Computed values

According to RPBE, a lone Cu atom adsorbed on Ni(111) with both in-plane lattice constants expanded by 1.5% has a distance to the nearest Ni atom (at its lowest site) of 2.41 Å, a height above the clean surface's outermost atom (at its lowest site) of 1.89 Å, a Bader charge (at its lowest site) of 0.06 e, a magnitude of its Hirshfeld spin moment (at its lowest site) of 0.04 μB and an energy in the hcp hollow less that in the fcc hollow of 0.019 eV.